When one adsorbed Mn atom on an Cu(100) substrate is calculated with r2SCAN+rVV10, the shortest interatomic distance to Cu at the equilibrium adsorption site (lowest in energy) is 2.51 Å, the Δz from the clean surface's topmost atom, at the most stable binding site is 1.78 Å, the Bader charge at the most stable site is 0.53 e and the absolute value of the Hirshfeld-projected spin moment on the adatom, most stable site is 4.81 μ_B.